Calculated properties

monoclinic ZrO2 (P21/c), Nb on Zr's site next to interstitial O, charge 0, spin 1/2, about C1 symmetry, nucleus: Zr with 8 O at 2.07 to 2.36 Å, 2.12 Å from the atom with the most spin by PBEsol on HSE06 geometries (remark: this charge is never the stable one; the isotropic part is numerically unsure by about 3 MHz; the isotropic part lacks core polarization) => isotropic hyperfine parameter a for zirconium-91 12.2 MHz